At the HSE06 + one-dimensional multiphonon theory level, a Si-on-C antisite defect in zinc-blende SiC (spin state with total moment 1 μB for defect charge +1 and 0 μB for defect charge 0) (remark: the carrier changes its orbital on the way; from an extrapolated curve; such values missed their lab check badly, and real capture can be far faster) shows a hole-capture cross section of the 0 charge state at 300 K, direct multiphonon process of 2.1e-14 cm², a hole-capture cross section of the 0 charge state at 150 K, direct multiphonon process of 3e-14 cm², a hole-capture cross section of the 0 charge state at 450 K, direct multiphonon process of 1.6e-14 cm², a hole capture coefficient Cp at 300 K by direct multiphonon capture, initial charge state 0 of 1.8e-07 cm³/s and a local Arrhenius activation energy of the cross-section for capturing a hole at charge 0, near 300 K of -0.02 eV. According to HSE06 + one-dimensional multiphonon theory, Co on In's site in bixbyite In2O3 (space group Ia-3) (on the In site with 6 O neighbours at a mean 2.18 Å, net spin 1 μB at charge +1 and 2 μB at charge 0, in a metastable form at charge 0) (remark: a lower electronic state was found; the host also self-traps holes; such values missed their lab check badly, and real capture can be far faster) has a hole-capture cross section of the 0 charge state at 300 K, direct multiphonon process of 1.7e-15 cm², a hole-capture cross section of the 0 charge state at 150 K, direct multiphonon process of 2.1e-15 cm², a hole-capture cross section of the 0 charge state at 450 K, direct multiphonon process of 1.5e-15 cm², a hole capture coefficient Cp at 300 K by direct multiphonon capture, initial charge state 0 of 8.9e-09 cm³/s and a local Arrhenius activation energy of the cross-section for capturing a hole at charge 0, near 300 K of -0.01 eV. At the r²SCAN + one-dimensional multiphonon theory with HSE06 coupling level, Ni substituting for Y in cubic Y₂O₃ (6-fold O-coordinated Y site, mean distance 2.28 Å, total magnetic moment 2 μB for q = -1 and 1 μB for q = -2, metastable configuration for q = -1) (remark: one vibration describes it poorly; the host also self-traps holes; from an extrapolated curve; other routes probably dominate; such values missed their lab check badly, and real capture can be far faster) shows a hole-capture cross section of the -2 charge state at 300 K, direct multiphonon process of 1.5e-22 cm². At the DD-r²SCAN + one-dimensional multiphonon theory with HSE06 coupling level, a Cu vacancy in cuprite (Cu₂O) (spin-polarized, total moment 1 μB at charge state 0 and 0 μB at charge state -1, not the lowest-energy structure but a metastable one at charge state 0) (remark: from an extrapolated curve; other routes probably dominate; such values missed their lab check badly, and real capture can be far faster) shows a hole-capture cross section of the -1 charge state at 300 K, direct multiphonon process of 2.8e-17 cm². According to r²SCAN + one-dimensional multiphonon theory with HSE06 coupling, Pd substituting for Zr in monoclinic ZrO₂ (space group No. 14) (spin-polarized, total moment 1 μB at charge state -1 and 0 μB at charge state -2, not the lowest-energy structure but a metastable one at charge state -2) (remark: a lower electronic state was found; such values missed their lab check badly, and real capture can be far faster) has a direct NMP electron capture cross section, 300 K, charge state -1 of 9e-19 cm². At the DD-r²SCAN + one-dimensional multiphonon theory with HSE06 coupling level, a F–Sc defect pair (F_N–Sc_Ga) in wurtzite GaN (spin state with total moment 0 μB for defect charge +2 and 1 μB for defect charge +1) (remark: one charge is never the lowest (negative U); one vibration describes it poorly; such values missed their lab check badly, and real capture can be far faster) shows a hole-capture cross section of the +1 charge state at 300 K, direct multiphonon process of 5.8e-23 cm². At the HISS + one-dimensional multiphonon theory with HSE06 coupling level, vanadium substituting for Hf in hafnon (HfSiO₄) (spin state with total moment 1 μB for defect charge 0 and 2 μB for defect charge -1) (remark: the carrier changes its orbital on the way; from an extrapolated curve; other routes probably dominate; depends on where the coupling is taken; such values missed their lab check badly, and real capture can be far faster) shows a hole-capture cross section of the -1 charge state at 300 K, direct multiphonon process of 6e-22 cm². According to r²SCAN + one-dimensional multiphonon theory with HSE06 coupling, Ag on Zn's site next to a vacancy of O in wurtzite ZnO (space group P63mc) (net spin 1 μB at charge +2 and 0 μB at charge +1) (remark: one vibration describes it poorly; one charge would lose its carrier to a band; other routes probably dominate; such values missed their lab check badly, and real capture can be far faster) has a direct NMP electron capture cross section, 300 K, charge state +2 of 7.4e-19 cm². At the HISS + one-dimensional multiphonon theory with HSE06 coupling level, S on O's site in HfZrO4 (space group Pc) (on the O site with 2 Hf + 1 Zr neighbours at a mean 2.11 Å, net spin 1 μB at charge +1 and 0 μB at charge 0) (remark: one charge is never the lowest (negative U); the host also self-traps holes; such values missed their lab check badly, and real capture can be far faster) shows a hole-capture cross section of the 0 charge state at 300 K, direct multiphonon process of 3.7e-18 cm². According to r²SCAN + one-dimensional multiphonon theory with HSE06 coupling, Zn substituting for B in c-BN (spin state with total moment 1 μB for defect charge 0 and 0 μB for defect charge -1) (remark: from an extrapolated curve; near or past the s-wave limit, so it only shows fast capture; such values missed their lab check badly, and real capture can be far faster) has a hole-capture cross section of the -1 charge state at 300 K, direct multiphonon process of 4.7e-14 cm². According to HISS + one-dimensional multiphonon theory with HSE06 coupling, the B–vacancy pair (B_C–V_C) in cubic diamond (C) (spin state with total moment 1 μB for defect charge -2 and 0 μB for defect charge -3) (remark: the pair isn't bound at some charges; an unsure charge correction; the repulsion is overstated; such values missed their lab check badly, and real capture can be far faster) has a direct NMP electron capture cross section, 300 K, charge state -2 of 5.8e-22 cm². At the HISS + one-dimensional multiphonon theory with HSE06 coupling level, interstitial W in monoclinic HfO2 (space group P21/c) (net spin 1 μB at charge -1 and 0 μB at charge -2) (remark: the carrier changes its orbital on the way; such values missed their lab check badly, and real capture can be far faster) shows a direct NMP electron capture cross section, 300 K, charge state -1 of 2.7e-17 cm². According to HISS + one-dimensional multiphonon theory with HSE06 coupling, a S–Se defect pair (S_Si–Se_Si) in diamond cubic Si (space group No. 227) (spin state with total moment 1 μB for defect charge +1 and 0 μB for defect charge 0) (remark: depends on the cell's size; from an extrapolated curve; other routes probably dominate; such values missed their lab check badly, and real capture can be far faster) has a direct NMP electron capture cross section, 300 K, charge state +1 of 2.9e-15 cm². According to DD-r²SCAN + one-dimensional multiphonon theory with HSE06 coupling, Cu substituting for In in zinc-blende InP (spin state with total moment 1 μB for defect charge -1 and 0 μB for defect charge -2) (remark: from an extrapolated curve; other routes probably dominate; such values missed their lab check badly, and real capture can be far faster) has a hole-capture cross section of the -2 charge state at 300 K, direct multiphonon process of 1.8e-22 cm². According to HSE06 + one-dimensional multiphonon theory, Ir substituting for Ti in rutile TiO₂ (space group No. 136) (spin state with total moment 2 μB for defect charge +3 and 3 μB for defect charge +2) (remark: the spin is unsure; depends on the cell's size; the host also self-traps holes; other routes probably dominate; such values missed their lab check badly, and real capture can be far faster) has a hole-capture cross section of the +2 charge state at 300 K, direct multiphonon process of 1.4e-20 cm², a hole-capture cross section of the +2 charge state at 150 K, direct multiphonon process of 1.7e-20 cm², a hole-capture cross section of the +2 charge state at 450 K, direct multiphonon process of 1.2e-20 cm², a hole capture coefficient Cp at 300 K by direct multiphonon capture, initial charge state +2 of 1e-13 cm³/s and a local Arrhenius activation energy of the cross-section for capturing a hole at charge +2, near 300 K of -0.01 eV. According to HISS + one-dimensional multiphonon theory with HSE06 coupling, Cr substituting for Sn in rutile SnO₂ (spin state with total moment 2 μB for defect charge 0 and 3 μB for defect charge -1) (remark: other routes probably dominate; such values missed their lab check badly, and real capture can be far faster) has a direct NMP electron capture cross section, 300 K, charge state 0 of 2.8e-22 cm² and a hole-capture cross section of the -1 charge state at 300 K, direct multiphonon process of 2.8e-15 cm².